r2SCAN gives Sc₃LuC₂F₄ (Cm) (remark: doubtful: it relaxed to a cell whose proportions differ from the given one's by over 8%) a mean atomic volume of 12.6 Å³/atom.

optPBE-vdW predicts that a two-dimensional crystal of Ge₂SeTe (P2₁/m) (1 layer) has a valence band maximum below the vacuum level of 4.44 eV.

r2SCAN+D3(BJ)+SOC gives the (100) surface of NbRhPtCu (I-4m2) (5.9 Å film) a density of states N(E) averaged over approximately E_F ± 0.2 eV of 1.039 states/eV per atom.

PET-MAD-S 1.6 (machine-learned potential) predicts that a neutral In vacancy defect (VIn) in ZnInScSe₃ (Cmcm) (36-atom cell, from the pure elements) has a formation energy of 0.55 eV.